Cu (Fm3̄m), (100) cleavage through a layer of substitutional Ti on Cu sites, titanium sheet concentration 3.92/nm², equivalent to 1 in every 4 primitive planar cells, neutral supercell, split at an interlayer distance of 1.79 Å | RPBE on rescaled r2SCAN geometries (remark: not checked against measurements) | change in the work of rigid separation from the pure host value, per titanium atom 0.49 eV | critical stress σ_c for rigid cleavage, estimated at the r²SCAN peak-stress opening 19.0 GPa | estimated change in peak cohesive stress (σ_max − σ_max,pure)/σ_max,pure at the r2SCAN peak-traction opening 4.4 %